DFT-PBEsol gives randomly distributed Ga_Al substitutional defects in copper dialuminide in I4/mcm, #140 (9% of Al sites, equivalent to 6.2 per 100 total lattice sites) a density of states at the Fermi level of 0.33 states/(eV atom).
RPBE on rescaled r2SCAN geometries predicts that a suspended (100)-oriented film, 2.2 nm in thickness, of tantalum nitride in Fm-3m, #225 (10-layer slab) has a density of states at the Fermi level of 0.361 states/(eV atom).